[harmonic transition-state theory on rev-vdW-DF2] the reaction CH3CH2CH2CH* → CH3CH2CH2C* + H* on Al-terminated RuAl(100) (remark: this method missed its lab check on barriers): log₁₀ of the forward rate constant kf (s⁻¹) at 200 °C = -1.0, log₁₀ of the forward rate constant kf (s⁻¹) at 300 °C = 1.4, log₁₀ of the forward rate constant kf (s⁻¹) at 400 °C = 3.2, log10 of the reverse rate constant in s⁻¹ at 300 °C, per site at unit coverages = 6.7
[harmonic transition-state theory on r2SCAN+rVV10//rev-vdW-DF2] reaction RhCp(CO)2* → Rh(cyclo[CCHCHCHCH])(CO)2* + H* on Rh(111) (remark: the same calculation in rev-vdW-DF2 missed its lab check on barriers; it probably has a faster way to split; the slab's lower magnetic state isn't used): log₁₀ of the forward rate constant kf (s⁻¹) at 200 °C = 9.7, log₁₀ of the forward rate constant kf (s⁻¹) at 300 °C = 10.2, log₁₀ of the forward rate constant kf (s⁻¹) at 400 °C = 10.5, log10 γ at 300 °C, γ = reaction probability per gas-surface collision = 0.0
[harmonic transition-state theory on optB88-vdW//rev-vdW-DF2] reaction Ru(chd)* → Ru(cyclo[CH2CHCHCHCHCH])* + H* on Ru(10-15), chd: 1,3-cyclohexadiene (remark: the same calculation in rev-vdW-DF2 missed its lab check on barriers): log₁₀ of the forward rate constant kf (s⁻¹) at 200 °C = 10.3, log₁₀ of the forward rate constant kf (s⁻¹) at 300 °C = 10.8, log₁₀ of the forward rate constant kf (s⁻¹) at 400 °C = 11.1, log10 of the reverse rate constant in s⁻¹ at 300 °C, per site at unit coverages = 6.1
[harmonic transition-state theory on r2SCAN+rVV10//rev-vdW-DF2] reaction Al(CH3CH(CH2)CH3)(N(CH3)2)* → Al(N(CH3)2)* + CH3CH(CH2)CH3* on Al-terminated Al3Ta(110) (remark: the same calculation in rev-vdW-DF2 missed its lab check on barriers): log₁₀ of the forward rate constant kf (s⁻¹) at 200 °C = 0.1, log₁₀ of the forward rate constant kf (s⁻¹) at 300 °C = 2.2, log₁₀ of the forward rate constant kf (s⁻¹) at 400 °C = 3.7, log10 of the reverse rate constant in s⁻¹ at 300 °C, per site at unit coverages = 10.9
[harmonic transition-state theory on optB88-vdW//rev-vdW-DF2] the reaction Al(CH3)2Cl* → Al(CH3)2* + Cl* on Al-terminated θ-CuAl2(001) precovered with 10.9 N per nm², 1.46 nm² cell (remark: the same calculation in rev-vdW-DF2 missed its lab check on clean surfaces' barriers; the surface itself rearranges; may include a further rebuilding of the surface): log₁₀ of the forward rate constant kf (s⁻¹) at 200 °C = 4.3, log₁₀ of the forward rate constant kf (s⁻¹) at 300 °C = 5.9, log₁₀ of the forward rate constant kf (s⁻¹) at 400 °C = 7.0, log10 of the reverse rate constant in s⁻¹ at 300 °C, per site at unit coverages = 12.8
[harmonic transition-state theory on optB88-vdW//rev-vdW-DF2] surface reaction Ti(NH2)I3(ads) + H(ads) → Ti(NH2)I2(ads) + HI(ads) on N/Ti-terminated TiN(100) (remark: the same calculation in rev-vdW-DF2 missed its lab check on barriers; only an estimate, as no saddle converged): log10(kf/s⁻¹) at 200 °C, per site at unit coverages = -7.2, log10(kf/s⁻¹) at 300 °C, per site at unit coverages = -3.6, log10(kf/s⁻¹) at 400 °C, per site at unit coverages = -1.1, log10 of the reverse rate constant in s⁻¹ at 300 °C, per site at unit coverages = 12.5
[harmonic transition-state theory on r2SCAN+rVV10//rev-vdW-DF2] the reaction Ir(cyclo[CCHCHCHCH])(CO)2* → Ir(CO)2* + cyclo[CCHCHCHCH]* on Si-terminated IrSi(011) (axes b < a < c) (remark: the same calculation in rev-vdW-DF2 missed its lab check on barriers): log₁₀ of the forward rate constant kf (s⁻¹) at 200 °C = 4.5, log₁₀ of the forward rate constant kf (s⁻¹) at 300 °C = 6.1, log₁₀ of the forward rate constant kf (s⁻¹) at 400 °C = 7.3, log10 of the reverse rate constant in s⁻¹ at 300 °C, per site at unit coverages = 2.5
[harmonic transition-state theory on optB88-vdW//rev-vdW-DF2] reaction CCHCHCHCHCC* + O* → CCCHCHCHCC* + OH* on the Mo(110) surface (remark: the same calculation in rev-vdW-DF2 missed its lab check on barriers): log10(kf/s⁻¹) at 200 °C, per site at unit coverages = -7.6, log10(kf/s⁻¹) at 300 °C, per site at unit coverages = -4.0, log10(kf/s⁻¹) at 400 °C, per site at unit coverages = -1.4, log10 of the reverse rate constant in s⁻¹ at 300 °C, per site at unit coverages = 4.0
[harmonic transition-state theory on RPBE//rev-vdW-DF2] HCOOH(a) → CHOH(a) + O(a) on the Ir(111) facet: log₁₀ of the forward rate constant kf (s⁻¹) at 200 °C = -0.1, log₁₀ of the forward rate constant kf (s⁻¹) at 300 °C = 2.0, log₁₀ of the forward rate constant kf (s⁻¹) at 400 °C = 3.5, log10 of the reverse rate constant in s⁻¹ at 300 °C, per site at unit coverages = 4.9, log10 γ at 300 °C, γ = reaction probability per gas-surface collision = -14.5
[harmonic transition-state theory on RPBE//rev-vdW-DF2] reaction Ti(CH3)2Cp2* → Ti(CH2)(CH3)Cp2* + H* on Si-terminated C49-TiSi2(021) (axes a < c < b): log₁₀ of the forward rate constant kf (s⁻¹) at 200 °C = -1.3, log₁₀ of the forward rate constant kf (s⁻¹) at 300 °C = 1.1, log₁₀ of the forward rate constant kf (s⁻¹) at 400 °C = 2.9, log10 of the reverse rate constant in s⁻¹ at 300 °C, per site at unit coverages = -1.1, log10 γ at 300 °C, γ = reaction probability per gas-surface collision = -17.6
[harmonic transition-state theory on RPBE//rev-vdW-DF2] SiH3_ad → SiH2_ad + H_ad on RhSi(011) (MnP-type, Si-terminated, axes b < a < c): log₁₀ of the forward rate constant kf (s⁻¹) at 200 °C = 11.0, log₁₀ of the forward rate constant kf (s⁻¹) at 300 °C = 11.4, log₁₀ of the forward rate constant kf (s⁻¹) at 400 °C = 11.6, log10 of the reverse rate constant in s⁻¹ at 300 °C, per site at unit coverages = 10.3
[harmonic transition-state theory on rev-vdW-DF2] loss of one F atom from adsorbed SiH2F2 to the surface, forming SiH2F* and F*, on Si-terminated MoSi2(112) in the tetragonal phase (remark: this method missed its lab check on barriers): log₁₀ of the forward rate constant kf (s⁻¹) at 200 °C = 3.8, log₁₀ of the forward rate constant kf (s⁻¹) at 300 °C = 5.2, log₁₀ of the forward rate constant kf (s⁻¹) at 400 °C = 6.1, log10 of the reverse rate constant in s⁻¹ at 300 °C, per site at unit coverages = -2.0, log10 γ at 300 °C, γ = reaction probability per gas-surface collision = -8.0
[harmonic transition-state theory on optB88-vdW//rev-vdW-DF2] SiC_ad → Cad + Si_ad on Al/Co-terminated CoAl(110) (remark: the same calculation in rev-vdW-DF2 missed its lab check on barriers): log₁₀ of the forward rate constant kf (s⁻¹) at 200 °C = 8.5, log₁₀ of the forward rate constant kf (s⁻¹) at 300 °C = 9.2, log₁₀ of the forward rate constant kf (s⁻¹) at 400 °C = 9.8, log10 of the reverse rate constant in s⁻¹ at 300 °C, per site at unit coverages = 4.8
[harmonic transition-state theory on RPBE//rev-vdW-DF2] reaction cyclo[C(CH2CH3)(SiH)CHCHCHCH]* → (EtCp)* + SiH* on Ni/Si-terminated NiSi(010) (axes b < a < c): log₁₀ of the forward rate constant kf (s⁻¹) at 200 °C = 5.7, log₁₀ of the forward rate constant kf (s⁻¹) at 300 °C = 7.0, log₁₀ of the forward rate constant kf (s⁻¹) at 400 °C = 7.9, log10 of the reverse rate constant in s⁻¹ at 300 °C, per site at unit coverages = 3.0
[harmonic transition-state theory on RPBE//rev-vdW-DF2] formation of HiPr-amd* and OOH* from iPr-amd* and H2O2* on the Cu(111) facet, HiPr-amd: N,N'-diisopropylacetamidine, iPr-amd: N,N'-diisopropylacetamidinate: log10(kf/s⁻¹) at 200 °C, per site at unit coverages = 6.0, log10(kf/s⁻¹) at 300 °C, per site at unit coverages = 6.8, log10(kf/s⁻¹) at 400 °C, per site at unit coverages = 7.4, log10 of the reverse rate constant in s⁻¹ at 300 °C, per site at unit coverages = 5.3
[harmonic transition-state theory on r2SCAN+rVV10//rev-vdW-DF2] scission of surface-bound CCCCC into surface-bound CCCC and a carbon adatom on the Si termination of Mo3Si(110) (remark: the same calculation in rev-vdW-DF2 missed its lab check on barriers; the barrier may be far too high, as the path may not begin at the reactant's lowest pose): log₁₀ of the forward rate constant kf (s⁻¹) at 200 °C = -3.2, log₁₀ of the forward rate constant kf (s⁻¹) at 300 °C = -0.4, log₁₀ of the forward rate constant kf (s⁻¹) at 400 °C = 1.6, log10 of the reverse rate constant in s⁻¹ at 300 °C, per site at unit coverages = 8.6
[harmonic transition-state theory on rev-vdW-DF2] the reaction Ni(cyclo[CCHCHCHCH])* → Ni* + cyclo[CCHCHCHCH]* on Ni-terminated δ-Ni2Si(100) (axes b < a < c) (remark: this method missed its lab check on barriers; the saddle has no imaginary mode on a rigid slab): log₁₀ of the forward rate constant kf (s⁻¹) at 200 °C = 4.7, log₁₀ of the forward rate constant kf (s⁻¹) at 300 °C = 6.1, log₁₀ of the forward rate constant kf (s⁻¹) at 400 °C = 7.0, log10 of the reverse rate constant in s⁻¹ at 300 °C, per site at unit coverages = 10.2
[harmonic transition-state theory on r2SCAN+rVV10//rev-vdW-DF2] formation of CH2* and NH* from CH2NH* on the Mo/N-terminated (001) facet of β-phase Mo2N (remark: the same calculation in rev-vdW-DF2 missed its lab check on barriers): log₁₀ of the forward rate constant kf (s⁻¹) at 200 °C = -4.3, log₁₀ of the forward rate constant kf (s⁻¹) at 300 °C = -1.2, log₁₀ of the forward rate constant kf (s⁻¹) at 400 °C = 1.0, log10 of the reverse rate constant in s⁻¹ at 300 °C, per site at unit coverages = -5.0, log10 γ at 300 °C, γ = reaction probability per gas-surface collision = 0.0
[harmonic transition-state theory on optB88-vdW//rev-vdW-DF2] dissociation of adsorbed BO into adsorbed B and O on W(110) (remark: the same calculation in rev-vdW-DF2 missed its lab check on barriers): log₁₀ of the forward rate constant kf (s⁻¹) at 200 °C = 1.7, log₁₀ of the forward rate constant kf (s⁻¹) at 300 °C = 3.7, log₁₀ of the forward rate constant kf (s⁻¹) at 400 °C = 5.1, log10 of the reverse rate constant in s⁻¹ at 300 °C, per site at unit coverages = 0.3
[harmonic transition-state theory on RPBE//rev-vdW-DF2] reaction AlCpI* → Al(Cp)* + I* on Al-terminated Al3Ti(110) (remark: only an estimate, as no saddle converged): log₁₀ of the forward rate constant kf (s⁻¹) at 200 °C = 8.2, log₁₀ of the forward rate constant kf (s⁻¹) at 300 °C = 8.9, log₁₀ of the forward rate constant kf (s⁻¹) at 400 °C = 9.4, log10 of the reverse rate constant in s⁻¹ at 300 °C, per site at unit coverages = 7.5
[harmonic transition-state theory on optB88-vdW//rev-vdW-DF2] elementary step CHCHCH* + * → C2H2* + CH* on Si-terminated CoSi2(111) (remark: the same calculation in rev-vdW-DF2 missed its lab check on barriers): log₁₀ of the forward rate constant kf (s⁻¹) at 200 °C = -1.0, log₁₀ of the forward rate constant kf (s⁻¹) at 300 °C = 1.4, log₁₀ of the forward rate constant kf (s⁻¹) at 400 °C = 3.1, log10 of the reverse rate constant in s⁻¹ at 300 °C, per site at unit coverages = 8.3
[harmonic transition-state theory on r2SCAN+rVV10//rev-vdW-DF2] AlH3(N(CH3)3)(ads) → AlH3(ads) + N(CH3)3(ads) on NiAl(110) (Al/Ni-terminated) (remark: the same calculation in rev-vdW-DF2 missed its lab check on barriers; only an estimate, as no saddle converged): log₁₀ of the forward rate constant kf (s⁻¹) at 200 °C = 5.3, log₁₀ of the forward rate constant kf (s⁻¹) at 300 °C = 6.9, log₁₀ of the forward rate constant kf (s⁻¹) at 400 °C = 8.1, log10 of the reverse rate constant in s⁻¹ at 300 °C, per site at unit coverages = 9.6, log10 γ at 300 °C, γ = reaction probability per gas-surface collision = 0.0
[harmonic transition-state theory on rev-vdW-DF2] IrH(PF3)3* → IrH(PF3)2* + PF3* on Al/Ir-terminated IrAl(110) (remark: this method missed its lab check on barriers; the barrier may be too low, as DFT didn't follow the whole path): log₁₀ of the forward rate constant kf (s⁻¹) at 200 °C = 4.9, log₁₀ of the forward rate constant kf (s⁻¹) at 300 °C = 6.4, log₁₀ of the forward rate constant kf (s⁻¹) at 400 °C = 7.5, log10 of the reverse rate constant in s⁻¹ at 300 °C, per site at unit coverages = -0.8
[harmonic transition-state theory on r2SCAN+rVV10//rev-vdW-DF2] O2* → 2 O* on Al/Sc-terminated Al3Sc(111) (remark: the same calculation in rev-vdW-DF2 missed its lab check on barriers; it probably has a faster way to split): log₁₀ of the forward rate constant kf (s⁻¹) at 200 °C = 12.8, log₁₀ of the forward rate constant kf (s⁻¹) at 300 °C = 12.8, log₁₀ of the forward rate constant kf (s⁻¹) at 400 °C = 12.8, log10 of the reverse rate constant in s⁻¹ at 300 °C, per site at unit coverages = -37.8, log10 γ at 300 °C, γ = reaction probability per gas-surface collision = 0.0
[harmonic transition-state theory on RPBE//rev-vdW-DF2] reaction WO(OH)Cl2* + H* → WOCl2* + H2O* on Si-terminated tetragonal WSi2(112) (remark: the surface itself rearranges; the saddle is only one stage's, and another may be higher; DFT didn't follow the whole path): log10(kf/s⁻¹) at 200 °C, per site at unit coverages = -3.3, log10(kf/s⁻¹) at 300 °C, per site at unit coverages = 0.0, log10(kf/s⁻¹) at 400 °C, per site at unit coverages = 2.4
[harmonic transition-state theory on rev-vdW-DF2] the reaction PF* → F* + P* on Al/Rh-terminated RhAl(110) (remark: this method missed its lab check on barriers; the path may rise further; only an estimate, as no saddle converged): log₁₀ of the forward rate constant kf (s⁻¹) at 200 °C = 10.2, log₁₀ of the forward rate constant kf (s⁻¹) at 300 °C = 10.6, log₁₀ of the forward rate constant kf (s⁻¹) at 400 °C = 10.9, log10 of the reverse rate constant in s⁻¹ at 300 °C, per site at unit coverages = 9.3